Computed values

- MoCl5 on B-precovered Mo(110) (23.2 B/nm²), surface cell area 1.12 nm²: r2SCAN+rVV10//rev-vdW-DF2 (remark: the same calculation in rev-vdW-DF2 missed its lab check on clean surfaces; an adsorbed state may be short-lived; it may split as it lands; it binds differently on the clean surface) weakening of adsorption relative to the clean surface (positive if weaker) 5.40 eV
- CH3CH2O adsorbed on a (0001) ruthenium surface already carrying 1.9 ethylcyclopentadienyl ligands per square nanometer, surface cell area 1.59 nm²: rev-vdW-DF2 (remark: this method missed its lab check on clean surfaces; the clean surface's cell may differ in width) weakening of adsorption relative to the clean surface (positive if weaker) 0.17 eV
- Rh(CH2CHCH2)3 adsorbed on Rh(111) precovered with 5.1 H per nm², 1.57 nm² cell: r2SCAN+rVV10//rev-vdW-DF2 (remark: the same calculation in rev-vdW-DF2 missed its lab check on clean surfaces; it may split as it lands; the slab's lower magnetic state isn't used) weakening of adsorption relative to the clean surface (positive if weaker) -0.01 eV
- IrH(PF3)4 on O-precovered Ir(111) (5.0 O/nm²), surface cell area 1.61 nm²: RPBE//rev-vdW-DF2 (remark: the same calculation in rev-vdW-DF2 missed its lab check on clean surfaces; an adsorbed state may be short-lived) weakening of adsorption relative to the clean surface (positive if weaker) 0.00 eV
- SiH4 adsorbed on Si-terminated tetragonal MoSi2(112) precovered with 12.1 O per nm², 1.24 nm² cell: r2SCAN+rVV10//rev-vdW-DF2 (remark: the same calculation in rev-vdW-DF2 missed its lab check on clean surfaces; the surface itself rearranges; the layer has a lower arrangement that the search missed; may include a further rebuilding of the surface; it binds differently on the clean surface) weakening of adsorption relative to the clean surface (positive if weaker) -0.21 eV
- Al(CH3)2 adsorbate on the NiAl(110) slab with mixed Al–Ni termination and a pre-existing adlayer of 8.5 CO units per nm², surface cell area 0.94 nm²: rev-vdW-DF2 (remark: this method missed its lab check on clean surfaces; it binds differently on the clean surface) weakening of adsorption relative to the clean surface (positive if weaker) 0.29 eV
- AlCp adsorbed on Al-terminated θ-CuAl2(001) precovered with 10.9 Al per nm², surface cell area 1.46 nm²: RPBE//rev-vdW-DF2 (remark: the same calculation in rev-vdW-DF2 missed its lab check on clean surfaces; it binds differently on the clean surface) weakening of adsorption relative to the clean surface (positive if weaker) -0.23 eV